DFT results

When N trapped at a vacancy of Cu in CuAl2 in I4/mcm is calculated with RPBE on rescaled r2SCAN geometries (remark: not checked against measurements), the log₁₀(N_vac/N_host) for a trapped N fraction of 0.5 at T = 100 °C is -3.8, the log₁₀(N_vac/N_host) for a trapped N fraction of 0.5 at T = 400 °C is -2.6 and the log₁₀(N_vac/N_host) for a trapped N fraction of 0.5 at T = 800 °C is -2.0.
When the reaction SiHCH3* → SiCH3* + H* on Si-terminated PtSi(011) (axes b < a < c) is calculated with r2SCAN+rVV10//rev-vdW-DF2 (remark: not checked against measurements), the reaction energy for separately adsorbed reactants and products is -0.51 eV.
We ran r²SCAN on O-deficient orthorhombic Pca2_1 Hf₀.₂₅Zr₀.₇₅O₂ with uncompensated vacancies on 3.12% of the O sites (unstressed, one Zr₂₄Hf₈O₆₂ special quasi-random structure, single-domain, long axis labelled 1, positive 3 along the polarization relative to the fluorite parent phase) (remark: not checked against measurements) and found that its stiffness coefficient C44 is 88 GPa, its stiffness coefficient C55 is 86 GPa and its stiffness coefficient C66 is 125 GPa.
When a C atom (bonded to H and 2 C; C-C 1.35 to 1.49 Å; one of 2 alike) of gaseous cyclopentadiene (CpH) (isolated molecule) is calculated with r2SCAN+rVV10, the internuclear distance of the carbon-hydrogen bond is 1.08 Å.
When a vacancy of Si in beta-Si3N4 in P63/m (net spin 0 μB at charge -2 and 1 μB at charge -3) is calculated with HISS (remark: a lower electronic state was found; one vibration describes it poorly; such barriers missed their lab check, and real ones can be far lower), the classical activation energy for electron capture at charge -2, from the CC diagram is 0.02 eV and the Marcus activation energy for electron capture by the defect in charge state -2 is 0.00 eV.
When the reaction CH3C(CH2)NH* → CH3C(CH2)N* + H* on Ni/Si-terminated NiSi(111) is calculated with rev-vdW-DF2 (remark: this method missed its lab check), the activation energy from the adsorbed reactant is 1.42 eV.
We ran transition-state theory on HSE06-D3(BJ)//r2SCAN+rVV10 on (ethylcyclopentadienyl)(pyrrolyl)ruthenium adsorbed on amorphous TiO2 with 4.1 OH per nm² (1.46 nm² cell) (remark: not checked against measurements; one patch of a glass that a learned potential made) and found that its Arrhenius activation energy for molecular desorption (250 °C) is 1.78 eV, its log10 of the first-order rate constant for molecular desorption in s⁻¹ at 150 °C is -2.3, its log10 of the first-order rate constant for molecular desorption in s⁻¹ at 250 °C is 1.8, its log10 of the first-order rate constant for molecular desorption in s⁻¹ at 350 °C is 4.5 and its log10 of the first-order rate constant for molecular desorption in s⁻¹ at 450 °C is 6.5.
When orthorhombic Au1 La2 in Pnma, orthorhombic (crystal structure from r2SCAN, cell edges b, a, c in order of increasing length) is calculated with PBEsol, the mean Fermi velocity v_F is 2.98 ×10⁵ m/s.
We ran r2SCAN+rVV10 on polar orthorhombic (Pca21) HfO2 ((101) film at +1% biaxial strain, uniform polarization reversal with the polar and spacer layers swapping roles) and found that its V_TS per cation is 35.32 Å^3 and its computed electronic band gap (at the transition state) is 5.42 eV.
We ran binary-encounter-Bethe (BEB) theory on Hartree-Fock orbitals with an ωB97M-V threshold on gaseous GaMe2(iPr) (name: isopropyldimethylgallium) (remark: not checked against measurements) and found that its Maxwellian electron-impact ionization rate coefficient at T_e = 2 eV is 4.4e-16 m³/s, its Maxwellian electron-impact ionization rate coefficient at T_e = 3 eV is 3.4e-15 m³/s, its Maxwellian electron-impact ionization rate coefficient at T_e = 5 eV is 2.2e-14 m³/s and its Maxwellian electron-impact ionization rate coefficient at T_e = 10 eV is 1.2e-13 m³/s.
When a Zn atom (in CH3Zn; bonded to C, and to 2 O of the surface) of reacted ZnMe2 (split into CH3Zn (on O) and CH3 (on In)) on bare, unpassivated amorphous InGaZnO₄ (coverage = 0.86/nm2) is calculated with r2SCAN ΔSCF on r2SCAN+rVV10 geometries (remark: not checked against measurements; one small patch, and a learned potential made the glass; other products may be lower), the core-level Zn 2p3/2 binding-energy shift (relative to Zn bonded to 2 C in gaseous ZnMe2) is -1.36 eV, the initial-state part of the Zn 2p3/2 shift (relative to Zn bonded to 2 C in gaseous ZnMe2) is -0.17 eV and the final-state (screening) part of the Zn 2p3/2 shift (relative to Zn bonded to 2 C in gaseous ZnMe2) is -1.19 eV.
When the complexation equilibrium [CoF(H₂O)₅]²⁺ + F⁻ ⇌ [CoF₂(H₂O)₄]⁺ + H₂O in water is calculated with PBE0-D3(BJ)/SMD//B3LYP-D4 with 12 explicit outer waters (remark: the same calculation in ωB97M-V/SMD missed its lab check; the method's mean absolute error on like measurements is 2.2 log units), the log K for binding at 25 °C is -0.7.
We ran HSE06 on the Al(La)-F(O) associate in hexagonal La₂O₃ (lowest-energy configuration for each charge state) (remark: not checked against measurements) and found that its change in charged-state formation energy at E_F = VBM, q = +1, hydrostatic ΔV/V = -1.5% is -33 meV, its change in charged-state formation energy at E_F = VBM, q = +1, hydrostatic ΔV/V = +1.5% is 12 meV, its E_form(ε_biax = -2%) − E_form(ε_biax = 0), (001) plane, q = +1, E_F = E_V is -445 meV, its E_form(ε_biax = +2%) − E_form(ε_biax = 0), (001) plane, q = +1, E_F = E_V is 389 meV, its ΔE_form (-1% strain, uniaxial stress ∥ [100], q = +1, E_F at VBM, most stable orientation) is -21 meV and its ΔE_form (+1% strain, uniaxial stress ∥ [100], q = +1, E_F at VBM, most stable orientation) is 12 meV.
When Rh(C) in cubic C in Fd3̄m, cubic (1E20 defects/cc, defect charge +1, free-carrier scattering off) is calculated with PBEsol (partly with r2SCAN force constants) + T-matrix and Boltzmann transport (remark: the same calculation in r2SCAN missed its lab check on dopants that give free carriers; from a small supercell, whose images affect the defect strongly), the ⟨τ_ph-def⁻¹⟩ at 4 THz (mass difference only) is 4.4 ns⁻¹, the ⟨τ_ph-def⁻¹⟩ at 6 THz (mass difference only) is 63 ns⁻¹, the ⟨τ_ph-def⁻¹⟩ at 8 THz (mass difference only) is 810 ns⁻¹, the ⟨τ_ph-def⁻¹⟩ at 12 THz (mass difference only) is 110 ns⁻¹, the ⟨τ_ph-def⁻¹⟩ at 16 THz (mass difference only) is 62 ns⁻¹ and the ⟨τ_ph-def⁻¹⟩ at 24 THz (mass difference only) is 80 ns⁻¹.
When the aqueous cleavage of the Sn-O bond of Sn(OH)3-OIn(OH)2(H2O) (a cluster model of an oxide of In, Ga, Zn or Sn, such as IGZO or ITO) by H2O2 (keeping its O-O bond) (explicit solvation by 3 further H2O, 1 mol dm⁻³ etchant, mechanism in which the metal first coordinates the new ligand) is calculated with LC-ωPBE-D3(BJ)/SMD//B3LYP-D4 (remark: this method missed its lab check; includes the metal's uptake of water; the metal may hold too few waters; forms with a further bridge, which can be much lower, were left out), the Gibbs free energy of association of the separated reactants into the reactant complex at 25 °C is -67.9 kJ mol⁻¹, the ΔG_TS1 relative to the sum of the isolated reactants (Sn–O bond making, T = 25 °C) is -54.8 kJ mol⁻¹, the free energy of intermediate 1 (bond not yet cleaved, new ligand other than water bound to the metal) at 25 °C with respect to the separated reactants is -82.7 kJ mol⁻¹, the Gibbs free energy change at 25 °C from the separated reactants to the second intermediate, with the bond intact and a new non-water ligand on the metal center is -85.5 kJ mol⁻¹, the free energy of the third transition state (Sn-O bond breaking) with respect to the isolated reactants at 25 °C is -39.8 kJ mol⁻¹ and the Gibbs free energy of the product complex relative to the separated reactants at 25 °C is -42.1 kJ mol⁻¹.
When N_W in WSi₂(112) (tetragonal, Si-terminated, site depth 3.1 Å) (off-site relaxation of N) is calculated with rev-vdW-DF2 (remark: this method missed its lab check on pure metals; metastable, as a structure with a displaced host atom lies lower), the substitutional incorporation energy (N source: gaseous NH₃ minus 3/2 H₂, W sink: crystalline W) is 3.13 eV and the segregation energy E_seg with respect to the same type of site at a depth of 5.1 Å (negative if this site is favoured) is -1.17 eV.
When a Si dangling bond back-bonded to three C atoms near the Al₂O₃/4H-SiC(0001) interface (0.8 Å into the 4H-SiC from interface 1, the Si face, (0001), of 4H-SiC against Al2O3, total charge +1, reaction: Si-H + H in a bond of the channel → bare Si + H2) is calculated with r²SCAN (remark: one path at one site in one model; an end point may not be fully relaxed; more than one step, with one saddle converged; the path dips below its end; only H's modes are counted; the same calculation in HSE06 missed its lab check), the zero-point energy of the transition state minus that of the reactant state, with hydrogen is -0.102 eV, the zero-point energy correction to the forward activation energy, with deuterium is -0.072 eV, the zero-point energy correction to the reverse barrier for hydrogen is 0.003 eV, the zero-point energy correction to the reverse barrier for deuterium is 0.002 eV, the ΔE_ZPE (reaction, H) is -0.105 eV and the zero-point energy contribution to ΔE of reaction, with deuterium is -0.074 eV.
We ran rev-vdW-DF2//r2SCAN+rVV10 on the etch step *W + *Br → WBr(g) (the W is an adatom, and takes Br from the terrace) on W(110) with a terrace Br density of 0.9 per nm² (1.13 nm² surface cell) (remark: not checked against measurements; a higher saddle may lie on the way) and found that its activation barrier is 0.44 eV and its transition-state energy relative to the adsorbed products is 0.11 eV.
We ran a mean-field microkinetic model on r2SCAN+rVV10//rev-vdW-DF2 (worse than guessing on published processes) on Co(CO)₃(NO)/Si₃H₈ thermal ALD of CoSi (Co(CO)₃(NO) dosed first) on Co/Si-terminated CoSi(100) (doses: 10 Pa for 2 s then 100 Pa for 10 s, with 5 s purges) (remark: this model missed its lab check; growth from the precursor alone may be false; the model has no sink for the precursor's carbon, so any that stays limits growth; saturation is unsure, as dense layers rebuild the surface; the slab's lower magnetic state isn't used; unlimited, CVD-like growth from an endless supply of gas, off the film's composition, with solid SiO2 favoured; the amount may depend on the film's assumed reach; the precursor alone deposits more if its residues can form a compound) and found that its net Co growth per cycle at 400 °C is 29 atoms/nm² and its net Si growth per cycle at 400 °C is 57 atoms/nm².
When the C(O)-Si(Ga) associate in beta-Ga₂O₃ (defect charge -1, 4-fold O site (O–Ga 1.87–2.07 Å) and 4-fold Ga site (Ga–O 1.84–1.87 Å)) is calculated with r²SCAN, the ⟨q_Bader⟩ over 3 O atoms at 3.5 Å from the defect centre is -1.31 e.
We ran ωB97X-D3(BJ) on the pre-reaction complex for the gas-phase abstraction reaction MoF₆ + SiCl₃ → MoF₅ + SiCl₃F (total electron spin 1/2) and found that its molybdenum–fluorine distance for the bond that the reaction cleaves is 1.82 Å, its molybdenum-fluorine bond order from Mayer analysis for the bond that the reaction breaks is 0.96, its r_Si–F (bond formed during the reaction) is 3.45 Å and its Si-F Mayer bond order (bond formed by the reaction) is 0.00.
We ran ωB97M-V/SMD//B3LYP-D4 on the aqueous cleavage of the Ge-O bond of Ge(OH)F2-OGe(OH)3 (a cluster model of GeO2) by water (3 further explicit waters, in pure water, associative path) (remark: this method missed its lab check) and found that its Gibbs free energy of the fourth intermediate (adduct) relative to the separated reactants at 25 °C is 6.0 kJ mol⁻¹, its ΔG of TS5 (Ge–O cleavage) vs. separated reactants at 25 °C is 6.3 kJ mol⁻¹ and its Gibbs free energy of the product complex relative to the separated reactants at 25 °C is -4.5 kJ mol⁻¹.
When an isolated pair of neutral He and Mo atoms (lowest electronic state found, relative to the separate atoms) is calculated with scalar-relativistic r2SCAN (remark: not checked against measurements), the two-body interaction energy at 2.2 Å separation is 0.380 eV, the two-body interaction energy at 2.4 Å separation is 0.238 eV, the two-body interaction energy at 2.6 Å separation is 0.150 eV, the two-body interaction energy at 2.8 Å separation is 0.094 eV and the two-body interaction energy at 3 Å separation is 0.058 eV.
When Ru-for-Ti substitution in amorphous Ti₃₈B₂₅N₃₇ (avg. over sites) is calculated with RPBE on r2SCAN geometries (remark: not checked against measurements; a learned potential made the glass; the electronic state varies in some hops; some hops differ from the host atom's; sites were chosen for an easy hop of the host's atom), the vacancy-hop activation energy relative to Ti self-diffusion (migration barrier difference minus binding energy) is 0.78 eV.
When the Σ3 (110) twist grain boundary in fluorite NiSi2 is calculated with PBEsol (remark: not checked against measurements), the work of separation is 2.12 J/m2.
When an In atom (bonded to 5 O; 3.57 Å from the defect) at an O vacancy (charge 0; the missing O was bonded to 3 In and 1 Zn; nearest metals In at 1.7 Å, In at 1.8 Å, In at 2.7 Å, Zn at 2.7 Å and In at 3.6 Å) in amorphous In-Ga-Zn oxide (In:Ga:Zn = 5:1:3) is calculated with r²SCAN (remark: not checked against measurements; a learned potential made the glass; with the core hole its sign may differ), the ΔE_B(In 1s, initial state) with respect to the pristine-film In average is 0.20 eV and the initial-state In 1s core-level binding energy shift relative to the same atom in the defect-free structure is -0.01 eV.
When the gas-phase dissociative ionization e⁻ + SiH3CH2SiH2Me → SiH3CH2SiHCH3 + H⁺ + 2 e⁻ (parent molecule: 1,3-disilabutane) is calculated with B2GP-PLYP-D3(BJ)//ωB97X-D3(BJ) (remark: not checked against measurements), the thermochemical threshold at 0 K is 17.42 eV.
When the gas-phase reaction SiH2Cl2 → SiCl2 + H2 is calculated with RPBE//PBE0-D3(BJ) (remark: the same calculation in ωB97M-V missed its lab check on main-group barriers), the activation enthalpy ΔH‡ at 298 K, one step is 271.7 kJ mol⁻¹.
When Ru(Si) in 3C-SiC (charge q = 0, n_def = 1×10²⁰ cm⁻³) is calculated with r2SCAN + T-matrix and Boltzmann transport (remark: this method missed its lab check; may not be converged in the phonon mesh), the k_L (T = 300 K, boundary scattering length 20 nm) is 30.8 W/m-K, the k_L (T = 300 K, boundary scattering length 100 nm) is 68.7 W/m-K and the k_L (T = 300 K, boundary scattering length 1000 nm) is 112 W/m-K.
We ran harmonic transition-state theory on r2SCAN+rVV10//rev-vdW-DF2 on the reaction SiH2Br* → SiHBr* + H* on Si-terminated TiSi(210) (axes b < c < a) (remark: the same calculation in rev-vdW-DF2 missed its lab check on barriers) and found that its decadic logarithm of the forward rate coefficient in s⁻¹ at 200 °C is 9.9, its decadic logarithm of the forward rate coefficient in s⁻¹ at 300 °C is 10.5, its decadic logarithm of the forward rate coefficient in s⁻¹ at 400 °C is 10.9 and its log10 of the reverse rate constant in s⁻¹ at 300 °C, per site at unit coverages is 11.6.
We ran HSE06 on Feᵢ in Si-I (charge 0, spin 1, about Td symmetry, nucleus: Si with 4 Si at 2.36 Å, 5.94 Å from the atom with the most spin, mean of 12 alike) (remark: the isotropic part lacks core polarization) and found that its isotropic hyperfine constant a(²⁹Si) is 1.25 MHz and its axial spin-dipolar term b of the ²⁹Si A-tensor (A∥ = a_iso + 2b) is -0.08 MHz.
We ran rev-vdW-DF2//r2SCAN+rVV10 on the etch step *AlH + *H → AlH2(g) (the Al is an adatom, and takes H from the terrace) on Al(111) with a terrace H density of 3.6 per nm² (1.10 nm² surface cell) (remark: not checked against measurements) and found that its transition-state energy relative to the initial state of the path is 0.14 eV and its transition-state energy relative to the adsorbed products is 0.68 eV.